DFT results

amorphous InGaZnO4, Zn atom (bonded to 5 O; 3.48 Å from the defect) at an O vacancy (charge 0; the missing O was bonded to 2 Ga and 1 Zn; nearest metals Ga at 2.3 Å, Zn at 2.7 Å, Ga at 3.1 Å, Ga at 3.2 Å and Zn at 3.5 Å) by HSE06 on r²SCAN geometries (remark: such values missed their lab check; a learned potential made the glass; includes a lasting rearrangement of the glass) => quadrupole coupling C_Q of ⁶⁷Zn 11.1 MHz